* ZnSnPAs (Cc), (010) slab, t_film = 8.2 Å: GGA-PBE mean NN distance 2.440 Å, geometric slab thickness excluding atomic radii 6.654 Å, minimum interatomic distance 2.346 Å
* PtCuAl₄ (Cmme), (110) slab, t_film = 6.6 Å: GGA-PBEsol mean NN distance 2.469 Å, geometric slab thickness excluding atomic radii 5.232 Å, minimum interatomic distance 2.394 Å
* chromatite (calcium chromate(VI)), (110) slab, t_film = 7.8 Å: GGA-PBE (remark: doubtful) mean NN distance 1.776 Å, geometric slab thickness excluding atomic radii 7.124 Å, minimum interatomic distance 1.645 Å
* LaSi₂NbO₈ (I4̄m2), (100) slab, t_film = 10.4 Å: GGA-PBE mean NN distance 1.738 Å, geometric slab thickness excluding atomic radii 9.293 Å, minimum interatomic distance 1.597 Å
* hafnium titanate (Pc), (010) slab, t_film = 9.9 Å: GGA-PBEsol mean NN distance 1.879 Å, geometric slab thickness excluding atomic radii 9.331 Å, minimum interatomic distance 1.763 Å
* Co, (10-10) film, about 11 Å thick, with Fe for the outermost Co: GGA-PBE mean NN distance 2.460 Å, out-of-plane distance between the outermost atoms 9.247 Å, shortest interatomic distance between a substituted site and the remainder of the film 2.457 Å
* HgZn₂Te₃ (P3m1), (112̄0) slab, t_film = 6.6 Å: GGA-PBEsol mean NN distance 2.624 Å, geometric slab thickness excluding atomic radii 5.080 Å, minimum interatomic distance 2.576 Å
* alpha-cristobalite silicon(IV) oxide (P4₁2₁2), (001) slab, t_film = 5.2 Å: DFT-LDA mean NN distance 1.573 Å, geometric slab thickness excluding atomic radii 3.814 Å, minimum interatomic distance 1.524 Å